First-principles data

At the rVV10 level, a sheet of Cd2SnBr6 (C2/m) (1 layer) shows a VBM depth below vacuum of 6.58 eV.